DD-PBE0 on HSE06 geometries run on wurtzite GaN (space group P63mc), Sn on Ga's site next to a vacancy of Ga, charge +1, spin 3/2, about Cs symmetry, nucleus: Ga with 4 N at 1.93 to 1.95 Å, 1.93 Å from the atom with the most spin, mean of 2 alike, the lower in isotropic coupling's size of 2 such (remark: the ground state is unsure) finished: nuclear quadrupole coupling constant (NQCC) of gallium-69 = 11.0 MHz, ∫(ρ↑ − ρ↓) dV over the atom's Voronoi cell = -0.004 electrons
r2SCAN on HSE06 geometries run on monoclinic Ga2O3, iron substitutional on gallium, charge -1, spin 2, on the Ga site with 6 O at a mean 2.00 Å, about Cs symmetry, nucleus: Ga with 4 O at 1.81 to 1.87 Å, 3.34 Å from the atom with the most spin, mean of 2 alike finished: nuclear quadrupole coupling constant (NQCC) of gallium-69 = 18.6 MHz, ∫(ρ↑ − ρ↓) dV over the atom's Voronoi cell = 0.005 electrons